crystal & space group & case & lab value & functional & result \\
\hline
Ti$_6$Nb$_4$Al$_3$Sn$_3$ & No. 189 & - & - & r²SCAN & volumetric mass density 6.14 g/cc; cohesive energy 4.93 eV per atom; electronic DOS g(E$_F$) 0.453 per eV per atom \\
Mg$_3$Au & No. 194 & (0001) surface plane & - & r²SCAN & E$_{vac}$ − E$_F$ 3.24 eV \\
GeSe & No. 186 & - & GeSe (Pnma): cohesive energy = 642 kJ/mol (heats of formation); GeSe (orthorhombic, Pnma): density = 5.52 g/cm³ & r²SCAN+rVV10 & volumetric mass density 4.10 g/cc; energy above the convex hull of competing phases 121 meV atom⁻¹; cohesive energy 3.50 eV per atom \\
half-Heusler MgNiSb & No. 216 & - & - & r²SCAN & ΔH$_f$ -0.44 eV per atom \\